{"formula": "Sc₄GeAsS₂", "sg": "P2/m", "xc": "r2SCAN", "number of electrons in occupied 4s states per As atom": 1.6, "centre of gravity of the occupied As 4s states with respect to the Fermi energy [eV]": -11.49, "number of electrons in occupied 4p states per As atom": 4.1, "centre of gravity of the occupied As 4p states with respect to the Fermi energy [eV]": -3.27, "number of electrons in occupied 3p states per S atom": 4.8, "centre of gravity of the occupied S 3p states with respect to the Fermi energy [eV]": -5.13}
{"formula": "Y₃Pd₈Ag", "sg": "R3m", "xc": "r2SCAN", "R at λ = 450 nm [%]": 56, "R at λ = 550 nm [%]": 58, "R at λ = 633 nm [%]": 54, "R at λ = 650 nm [%]": 53}
{"formula": "La₃Fe₂Cr₂CmO₁₂", "sg": "Pmm2", "xc": "r2SCAN+U", "computed bandgap [eV]": 2.39}
{"formula": "YPdSn", "sg": "P-62m", "xc": "r2SCAN", "ε1 at 633 nm": -0.65, "imaginary part of the dielectric function at 633 nm": 16}
{"formula": "CsNa₂Li₄B₇O₁₄", "sg": "P-1", "xc": "r2SCAN", "computed min. direct gap [eV]": 5.53}
{"formula": "AgHg(BF₄)F₂", "sg": "P1", "xc": "r2SCAN+rVV10", "B–F nearest-neighbor distance [Å]": 1.39, "Hg–F nearest-neighbor distance [Å]": 1.98, "Ag–F nearest-neighbor distance [Å]": 2.32}
{"formula": "Sc₃Cu₂", "sg": "P4/mbm", "xc": "r2SCAN", "dip position in the reflection spectrum [nm]": 440, "reflectance at the dip [%]": 33}
{"formula": "ScInO₂Cl₂", "sg": "Pmm2", "xc": "r2SCAN+rVV10", "Sc–O nearest-neighbor distance [Å]": 2.08, "In–O nearest-neighbor distance [Å]": 2.12, "In–Cl nearest-neighbor distance [Å]": 2.51, "Sc–Cl nearest-neighbor distance [Å]": 2.51}